DFT results

Task: estimate the transition-state theory on RPBE//r2SCAN+rVV10 result for the reaction O-SiMe2Cl* + H2O → O-SiMe2(OH)* + HCl (co-reactant's ligand exchange; following O-H* + SiMe2Cl2 → O-SiMe2Cl* + HCl; the grafted Si is bonded to one O of the surface) on α-cristobalite SiO$_2$(101) at a hydroxyl coverage of 4.9 nm⁻² (one OH per silanol Si) (1.63 nm² surface cell) (remark: r2SCAN+rVV10 missed its lab check on barriers; a higher saddle may lie on the way).
Answer: log10 of the rate constant of crossing the barrier in s⁻¹ (from the adsorbed state, 300 °C) -0.2 and log10 of the rate constant of crossing the barrier in s⁻¹ (from the adsorbed state, 400 °C) 1.4

Q: What does transition-state theory on HSE06-D3(BJ)//r2SCAN+rVV10 give for the etch step (*Ge)SiHCl2 → *GeH + SiCl2(g) (SiCl2 leaving) on (111)-oriented germanium in which every top surface atom carries one H atom (1.25 nm² supercell) (remark: r2SCAN+rVV10 missed its lab check on barriers)?
A: The log10 of the rate constant of crossing the barrier in s⁻¹ (25 °C) is -22.4, the log10 of the rate constant of crossing the barrier in s⁻¹ (250 °C) is -7.1 and the log10 of the rate constant of crossing the barrier in s⁻¹ (600 °C) is 1.0.

Q: What does transition-state theory on HSE06-D3(BJ)//r2SCAN+rVV10 with a ωB97M-V cluster correction give for the reaction N-H* + SiMe4 → N-SiMe3* + CH4 (first ligand exchange) on β-Si3N4(0001) with 6.0 NH2 and 6.0 NH per nm² (1.50 nm² cell) (remark: r2SCAN+rVV10 missed its lab check on barriers)?
A: The log10 of the rate constant of crossing the barrier in s⁻¹ (from the adsorbed state, 100 °C) is -19.0, the log10 of the rate constant of crossing the barrier in s⁻¹ (from the adsorbed state, 200 °C) is -12.4, the log10 of the rate constant of crossing the barrier in s⁻¹ (from the adsorbed state, 300 °C) is -8.1 and the log10 of the rate constant of crossing the barrier in s⁻¹ (from the adsorbed state, 400 °C) is -5.1.

Task: estimate the transition-state theory on rev-vdW-DF2//r2SCAN+rVV10 result for the reaction SiCl3* → SiCl2* + Cl* (further dissociation; following Si2Cl6 → SiCl3* + SiCl3*; the grafted Si is bonded to one Si of the surface; SiCl3 = trichlorosilyl) on bare Si(100) with asymmetric dimers in a p(2×2) arrangement (surface cell area 1.18 nm²) (remark: not checked against measurements; the path was followed in a higher electronic state).
Answer: log10 of the rate constant of crossing the barrier in s⁻¹ (100 °C) 3.8, log10 of the rate constant of crossing the barrier in s⁻¹ (200 °C) 5.8, log10 of the rate constant of crossing the barrier in s⁻¹ (300 °C) 7.1 and log10 of the rate constant of crossing the barrier in s⁻¹ (400 °C) 8.1